compound	symmetry	theory	result
YNbCo4B4	P4/mmm	DFT (r2SCAN)	elastic constant C11 391 GPa; elastic constant C12 134 GPa; elastic constant C13 117 GPa; elastic constant C33 291 GPa; elastic constant C44 151 GPa; elastic constant C66 193 GPa
PdP3O9	P-1	DFT (r2SCAN)	elastic constant C44 40.5 GPa; elastic constant C55 40.2 GPa; elastic constant C66 19.7 GPa; elastic constant C14 -8.5 GPa; elastic constant C15 -5.3 GPa; elastic constant C16 -2.4 GPa
La4P3S	Cmmm	r2SCAN+rVV10	elastic constant C11 140 GPa; elastic constant C12 28.0 GPa; elastic constant C13 72.4 GPa; elastic constant C22 188 GPa; elastic constant C23 28.4 GPa; elastic constant C33 142 GPa
orthorhombic Gd2Ni2Al	Immm, #71	DFT (r2SCAN)	elastic constant C11 148 GPa; elastic constant C12 64.0 GPa; elastic constant C13 83.8 GPa; elastic constant C22 153 GPa; elastic constant C23 52.7 GPa; elastic constant C33 125 GPa
Sr3Ni2O6	I4/mmm	r2SCAN+U	elastic constant C11 200 GPa; elastic constant C12 86.0 GPa; elastic constant C13 66.3 GPa; elastic constant C33 192 GPa; elastic constant C44 54.5 GPa; elastic constant C66 78.1 GPa
monoclinic NiCo(PO4)2	P21/m, #11	r2SCAN+U	elastic constant C11 139 GPa; elastic constant C12 15.4 GPa; elastic constant C13 39.1 GPa; elastic constant C22 200 GPa; elastic constant C23 11.5 GPa; elastic constant C33 160 GPa
tetragonal YbPd2Si2	I4/mmm, #139	DFT (r2SCAN)	elastic constant C11 182 GPa; elastic constant C12 67.8 GPa; elastic constant C13 111 GPa; elastic constant C33 213 GPa; elastic constant C44 60.7 GPa; elastic constant C66 31.8 GPa
CaPt2GaSi	P4/nmm	DFT (r2SCAN)	elastic constant C11 157 GPa; elastic constant C12 88.2 GPa; elastic constant C13 123 GPa; elastic constant C33 184 GPa; elastic constant C44 47.1 GPa; elastic constant C66 1.6 GPa